Computed values

compound & symmetry & case & method & remark & result & expt. \\
\hline
RuRhAl$_2$ & P4/mmm, tetragonal & - & BEEF-vdW & - & DOS within ~0.2 eV of E$_F$ 0.419 states/eV per atom; mean carrier speed at the Fermi energy 5.628 10⁵ m/s; arithmetic mean of the Voigt and Reuss shear moduli 112.9 GPa; Young's modulus E in the Hill approximation 284.1 GPa; second-order elastic constant C$_{11}$ 345.9 GPa; second-order elastic constant C$_{12}$ 117.5 GPa & - \\
Heusler MnCo$_2$Sn & - & +3.38% shear strain between [110] and [001] & HSE06 & - & DOS within ~0.2 eV of E$_F$ 0.567 states/eV per atom; spin polarization near the Fermi level -60.60 %; max. atomic spin moment m$_s$ 4.086 μ_B & unstrained MnCo2Sn (L2_1, Fm-3m): ordered moment = 4 μB (for Mn) \\
Ga3AlN2P2 & R3m & - & PBEsol & - & DOS within ~0.2 eV of E$_F$ 0.083 states/eV per atom; arithmetic mean of the Voigt and Reuss shear moduli 53.69 GPa; Young's modulus E in the Hill approximation 138.7 GPa; second-order elastic constant C$_{11}$ 177.8 GPa; second-order elastic constant C$_{12}$ 73.87 GPa; second-order elastic constant C$_{13}$ 61.82 GPa & - \\
YTaAs & I4/mmm, tetragonal & +2.25% biaxial strain in the (001) plane, other dimensions held & r2SCAN & - & DOS within ~0.2 eV of E$_F$ 0.598 states/eV per atom; elastic strain energy 19.36 meV/atom; ⟨σ$_∥$⟩ (tension positive) 6.335 GPa & - \\
LaZrPd2Sb2 & P-3m1 & - & PBEsol & doubtful: the average over energy may be far from the value at the Fermi level itself, and can even change the other way & DOS within ~0.2 eV of E$_F$ 0.546 states/eV per atom & - \\
RbTaF$_3$ & Pm$\bar{3}$m, cubic & -2.25% biaxial strain in the (001) plane, other dimensions held & HSE06 & - & DOS within ~0.2 eV of E$_F$ 0.825 states/eV per atom; elastic strain energy 9.356 meV/atom; ⟨σ$_∥$⟩ (tension positive) -4.623 GPa & - \\
CaVB$_4$ & P6/mmm, hexagonal & on the lattice of CaNbB4 & HSE06 & - & DOS within ~0.2 eV of E$_F$ 0.373 states/eV per atom & - \\
HfRhCo4 & F-43m & on the lattice of NbRhCo4 & OFR2 & - & DOS within ~0.2 eV of E$_F$ 1.131 states/eV per atom; spin polarization near the Fermi level -68.18 %; max. atomic spin moment m$_s$ 1.555 μ_B & - \\
VGa & Cmcm, orthorhombic & +1.5% biaxial strain in the (001) plane & r²SCAN+SOC & - & DOS within ~0.2 eV of E$_F$ 0.509 states/eV per atom; mean carrier speed at the Fermi energy 2.948 10⁵ m/s; elastic strain energy 4.049 meV/atom; ⟨σ$_∥$⟩ (tension positive) 2.965 GPa & - \\
TiTaNb$_2$ & F$\bar{4}$3m, cubic & - & BEEF-vdW & - & DOS within ~0.2 eV of E$_F$ 1.851 states/eV per atom; mean carrier speed at the Fermi energy 3.996 10⁵ m/s; arithmetic mean of the Voigt and Reuss shear moduli 36.09 GPa; Young's modulus E in the Hill approximation 100.7 GPa; second-order elastic constant C$_{11}$ 209.2 GPa; second-order elastic constant C$_{12}$ 136.2 GPa & - \\
anti-ThCr2Si2-type Er$_2$BiO$_2$ & - & - & PBEsol & doubtful & DOS within ~0.2 eV of E$_F$ 2.308 states/eV per atom & - \\
HfMoInN & P-3m1 & - & HSE06 & - & DOS within ~0.2 eV of E$_F$ 0.454 states/eV per atom & - \\
Ti2Ga3N5 & Imm2 & - & r2SCAN & - & DOS within ~0.2 eV of E$_F$ 0.280 states/eV per atom; arithmetic mean of the Voigt and Reuss shear moduli 85.40 GPa; Young's modulus E in the Hill approximation 223.6 GPa; ν$_{VRH}$ 0.309; longitudinal wave velocity of the polycrystalline aggregate 7.629 km/s; polycrystalline transverse sound velocity 4.008 km/s & - \\
HfZr$_2$ & I4/mmm, tetragonal & - & r2SCAN & - & DOS within ~0.2 eV of E$_F$ 1.412 states/eV per atom; mean carrier speed at the Fermi energy 3.816 10⁵ m/s; polarization-averaged intraband plasma energy 5.714 eV; intraband plasma frequency ω$_p$ (E ∥ ab) 5.998 eV; c-axis Drude plasma frequency 5.097 eV; ρ × λ (directional average) 7.293 10⁻¹⁶ Ω m² & - \\
ZnRh$_2$Ga & Fm$\bar{3}$m, cubic & - & N12 & - & DOS within ~0.2 eV of E$_F$ 0.289 states/eV per atom; mean carrier speed at the Fermi energy 7.328 10⁵ m/s & - \\
GaAuBi$_2$ & R3m, rhombohedral & at 1.5 GPa & PBEsol & - & DOS within ~0.2 eV of E$_F$ 0.508 states/eV per atom; mean carrier speed at the Fermi energy 6.291 10⁵ m/s & - \\
CaYB$_2$O$_6$ & R$\bar{3}$, rhombohedral & - & rMS-RPBEl & doubtful: the average over energy may be far from the value at the Fermi level itself, and can even change the other way & DOS within ~0.2 eV of E$_F$ 0.727 states/eV per atom & - \\
ZrTiSi$_2$ & P2$_1$/m, monoclinic & - & HSE06 & - & DOS within ~0.2 eV of E$_F$ 0.189 states/eV per atom & - \\
Hf$_4$CuGa & I422, tetragonal & on the lattice of Ta4CuGa & PBEsol & - & DOS within ~0.2 eV of E$_F$ 1.031 states/eV per atom & - \\
Si$_5$C & I$\bar{4}$m2, tetragonal & on the lattice of Ge5C & OFR2 & - & DOS within ~0.2 eV of E$_F$ 0.028 states/eV per atom & - \\
CuBiTe & Pmn2$_1$, orthorhombic & - & BEEF-vdW & doubtful & DOS within ~0.2 eV of E$_F$ 0.328 states/eV per atom & - \\
TiWAu & P-3m1 & - & r²SCAN+rVV10 & - & DOS within ~0.2 eV of E$_F$ 0.808 states/eV per atom & - \\
CaLaIr$_2$ & Fm$\bar{3}$m, cubic & - & mBEEF & - & DOS within ~0.2 eV of E$_F$ 0.531 states/eV per atom; mean carrier speed at the Fermi energy 6.822 10⁵ m/s & - \\
B$_2$NAs & Pmn2$_1$, orthorhombic & on the lattice of B2NP & r2SCAN & - & DOS within ~0.2 eV of E$_F$ 0.033 states/eV per atom & - \\